Calculated properties

We ran r2SCAN+rVV10 on an isolated Ir atom on suspended defect-free single-layer 2H-MoS$_{2}$, strained 2% biaxially in tension (where it lands) and found that its Bader charge of Ir is 0.20 e, its site-projected moment of Ir (Hirshfeld scheme) is 0.58 Bohr magnetons, its total spin magnetic moment is 1 Bohr magnetons, its shortest Ir-S distance is 2.23 Å and its shortest Ir-Mo distance is 2.65 Å. We ran r2SCAN on r2SCAN+rVV10 geometries on a surface Ir atom (bonded to 9 Ir, and to Cl of the adsorbate; 1.2 Å below the adsorbate-free surface's top heavy atom) beside intact adsorbed SiMe3Cl on Ir(111) slab with a p(2×2) array of O adatoms in threefold fcc positions (¼ monolayer) (coverage 0.98 per nm²) (remark: at best metastable, as a reacted form is lower) and found that its ground-state q$_{Bader}$(Ir) is 0.04 e and its Bader charge of Ir with the core hole (hole charge included) is -0.12 e.